Calculated properties

hybrid DFT (HSE06) gives Na5Mo2O8(OH)·H2O in P21/m a computed least direct gap of 5.36 eV, a computed band gap with spin-orbit coupling of 5.14 eV, a density of 2.79 g/cm³ and an energy above competing phases of 23 meV/atom.